Computed values

* WHfS3Te (space group P3m1, trigonal), on the lattice of WMoS3Te: LDA electronic density of states near the Fermi level (within about 0.2 eV) 0.604 states/eV per atom
* LiYZn6P5 (space group I4mm, tetragonal), at 1 GPa: PBE+D3(BJ) relative change in volume ΔV/V0 -1.982 %
* Tm2LaCo4Si4 (space group Immm, orthorhombic): PBE unit-cell parameter a 3.963 Å, lattice parameter b 3.997 Å, lattice constant c 23.20 Å
* BaPbZr2O6 (space group Pmm2, orthorhombic), at 2.5 GPa: SevenNet-0 (machine-learned potential) average volume per atom 15.1 Å3/atom